Calculated properties

With DFT (LDA), we obtain for a (110)-oriented B2 OsAl surface (12.7 Å thick) a vacuum work function of 5.19 eV.

Calculations on the (101) surface of Ta2Nb2Mn [I4/mmm] (12.4 Å film) with vdW-DF-cx yield a vacuum work function of 3.11 eV.

Calculations on a (100)-oriented SrPd2GaSi surface [No. 129] (8.6 Å thick) with DFT-PBEsol yield a vacuum work function of 3.63 eV.

With DFT-HSE06, we obtain for a slab model of the (10-10) surface of Sc2Co3Al (slab thickness of about 9 Å, indexed in the ordered cell, Co atoms nearest the surface replaced with Ni) (remark: doubtful) a vacuum work function of 3.48 eV.